DFT results

Q: What does rev-vdW-DF2 on r²SCAN+rVV10 geometries give for the reaction Si-O + CH3OH → Si-OCH3 + H-O of one molecule with one Si-O bond in amorphous phase of SiO2 (lowest among the bonds of this kind examined) (remark: barely checked against measurements; a learned potential made the glass; probably about 0.2 eV too low, to judge by coupled cluster on molecules)?
A: The transition-state energy relative to the gas-phase molecule and pristine glass is 0.26 eV.

Q: What does optB88-vdW//r²SCAN+rVV10 give for the reaction O-H* + WCl5 → O-WCl4* + HCl at a full inhibitor layer of acetic acid (bound by AcOH + OH* → C2H3O2* + H2O; 5.4 per nm²) on non-crystalline Al2O3 with 7.2 surface OH groups per square nanometer (supercell area of 1.11 nm²) (remark: not checked against measurements; a surface atom is drawn up, over an unknown barrier; an unconfirmed saddle; one patch of a glass that a learned potential made; other bonds change too; the reference layer relaxed to a lower form; the slab has a lower form)?
A: The apparent barrier (transition state vs. separated reactants) is 1.41 eV, the transition-state energy relative to the adsorbed state is 2.80 eV and the ΔETS = ETS(with inhibitor) − ETS(without inhibitor), best site on each surface is 2.81 eV.

Q: What does optB88-vdW//r²SCAN+rVV10 give for the reaction [C6H5S]* + MoO2Cl2 → Cl* + [C6H5S]MoO2Cl at a full inhibitor layer of benzenethiol (bound by PhSH + NH2* → C6H5S* + NH3; 3.4 per nm²), less one molecule per cell, on a-Si3N4 with an areal density of 4.3 per nm² for NH2 and 4.3 per nm² for NH (supercell area of 1.16 nm²) (remark: not checked against measurements; its edge-sharing tetrahedra may be unusually reactive; one patch of a glass that a learned potential made; the slab has a lower form)?
A: The apparent barrier (transition state vs. separated reactants) is 0.96 eV, the transition-state energy relative to the adsorbed state is 2.03 eV, the adsorbed-product state energy with respect to the isolated reactants is -0.79 eV and the net reaction energy with reactants and products at infinite separation is 0.23 eV.

Q: What does optB88-vdW//r²SCAN+rVV10 give for the reaction RuCpEt(CO)2 → Ru(C5H5)Et(CO)* + CO* (RuCpEt(CO)2 = dicarbonyl(cyclopentadienyl)(ethyl)ruthenium) at a full inhibitor layer of butanethiol (bound by BuSH → C4H9S* + ½ H2; 5.7 per nm²), less one molecule per cell, on bare Ru(0001) (1.57 nm² cell) (remark: not checked against measurements; the inhibitors move aside, over an unknown barrier; the top may be a constrained point on the way into the layer)?
A: The apparent barrier (transition state vs. separated reactants) is 0.76 eV and the ΔETS = ETS(with inhibitor) − ETS(without inhibitor), best site on each surface is 3.32 eV.

Task: estimate the r²SCAN+rVV10 result for the reaction HfCl4 → HfCl3* + Cl* at a full inhibitor layer of ethanethiol (bound by EtSH → C2H5S* + ½ H2; 6.1 per nm²), less one molecule per cell, on clean W(110) surface (supercell area of 1.48 nm²) (remark: not checked against measurements; from a constrained structure, not a true saddle; the top may be a constrained point on the way into the layer).
Answer: apparent barrier (transition state vs. separated reactants) -0.26 eV and ΔETS = ETS(with inhibitor) − ETS(without inhibitor), best site on each surface 2.76 eV